* IrRh4In5 in P4/mmm: DFT (PBEsol) DOS near EF (about ±0.2 eV) 0.353 states/eV per atom, Hill shear modulus 68.16 GPa, Young's modulus (Voigt–Reuss–Hill average) 181.5 GPa, elastic modulus C11 269.2 GPa, elastic modulus C12 112.7 GPa, elastic modulus C13 160.0 GPa
* Y3ScO6 in R-3, Ag substituting for Y, 1 in 12: r2SCAN+SOC (remark: doubtful: it includes the strain energy of another functional's geometry) substitution energy E_sub 10.77 eV
* MnAl2Ge(001) slab in Cmcm, 3.9 Å film: HSE12 theoretical E_gap 0.00 eV
* TaWGeSi3 in P4mm, substitutional Nb impurity at the W site, 1 in 4: HSEsol+SOC DOS near EF (about ±0.4 eV) 0.205 states/eV per atom
* Ti5Rh4Pt(101) slab in P4/mmm, 11.4 Å film: r2SCAN+SOC (remark: doubtful: it includes the strain energy of another functional's geometry) specific surface energy 2.22 J m⁻²
* TiNbRu6 in P4/mmm: r2SCAN+SOC DOS near EF (about ±0.4 eV) 1.130 states/eV per atom
* BaCu2Se2 in Pnma: HSE06 hybrid DFT (remark: doubtful: it includes the strain energy of another functional's geometry) formation energy -1.10 eV per atom
* In4Ga3P6As in Imm2: HSE06 hybrid DFT theoretical widest gap in the density of states around EF 1.563 eV, theoretical HOMO-LUMO energy gap ΔEHL 1.563 eV
* YSc2InN in P2/m, substitutional W impurity at the Sc site, 1 in 12: SevenNet-l3i5 (machine-learned potential) substitution energy E_sub 2.61 eV
* ordered Ta0.375Nb0.625P in P1, substitutional Si impurity at the P site (site 1 of 5), 1 in 16: HSE06 hybrid DFT theoretical HOMO-LUMO energy gap ΔEHL 0.000 eV
* PdNi2Ge4 in R-3m, substitutional Fe impurity at the Ni site, 1 in 8: DFT (PBEsol) DOS near EF (about ±0.4 eV) 0.391 states/eV per atom
* Rb2KAg3Sb2 in R-3m, Na substituting for K, 1 in 4: N12 substitution energy E_sub 0.65 eV
* hexagonal LiCdBO3, substitutional In impurity at the Cd site, 1 in 6: DFT (PBEsol) (remark: doubtful) total spin magnetic moment of the cell 0.176 μB, maximum local spin moment 0.020 μB
* Ru2PtNi(11-20) slab in R3m, 6.7 Å film: DFT (PBEsol) work function Φ 4.76 eV
* rocksalt ZrC, substitutional Ce impurity at the Zr site, 1 in 16: r2SCAN meta-GGA cell length a 4.743 Å, average bond length at the dopant site (6 nearest neighbors) 2.429 Å, relative variation of the volume per atom 2.005 %
* BaCaCdAs2(010) slab in Cmc21, 8.8 Å film: HISS VBM depth below vacuum 2.80 eV